Computed values

formula & symmetry & system & functional & remark & ΔE_sub [eV] \\
\hline
4H-tin(IV) sulfide & P6₃mc & substitutional iodine impurity at the sulfur site (I_S) (site 2 of 2), 1/16 substitution & rVV10 & - & 0.21 \\
InAlSb2 & R3m & Zn substituting for Al (site 2 of 2), 1 in 8 & LDA & doubtful: it includes the strain energy of another functional's geometry & 0.54 \\
BaAu₂O₂ & Fddd & substitutional strontium impurity at the barium site (Sr_Ba), 1/6 substitution & r2SCAN & - & 0.20 \\
LiVSe₂ & R3m & substitutional tin impurity at the vanadium site (Sn_V), 1/7 substitution & HSE06 & doubtful: it includes the strain energy of another functional's geometry & -2.07 \\
CrPO₅ & Cc & substitutional molybdenum impurity at the chromium site (Mo_Cr), 1/4 substitution & r2SCAN & doubtful: two programs disagree under PBEsol & -1.16 \\
Nb5Si3 & Fmmm & As substituting for Si (9-fold site), 1 in 12 & WC & doubtful: it includes the strain energy of another functional's geometry & 0.65 \\
Ti₃NTe & Cmcm & substitutional bismuth impurity at the titanium site (Bi_Ti) (site 2 of 2), 1/18 substitution & PBEsol & - & 4.17 \\
Ca₃Ni₇B₂ & C2/m & substitutional silver impurity at the nickel site (Ag_Ni) (12-fold site), 1/21 substitution & r2SCAN & - & 1.10 \\
Mn₂Ta₂O₇ & C2/m & substitutional phosphorus impurity at the tantalum site (P_Ta), 1/6 substitution & HSE06 & not the ground state & 1.70 \\
Heusler ScPd2Sn & Fm-3m & W substituting for Sc, 1 in 8 & TM & doubtful: it includes the strain energy of another functional's geometry & 3.77 \\
Mg2PtGaO6 & R3 & Ge substituting for Ga, 1 in 4 & rev-vdW-DF2 & doubtful: it includes the strain energy of another functional's geometry & -0.25 \\
P₂WO₈ & P-1 & substitutional sulfur impurity at the oxygen site (S_O) (site 4 of 6), 1/32 substitution & rVV10 & doubtful: it relaxed to a cell whose proportions differ from the given one's by over 8% & 3.75 \\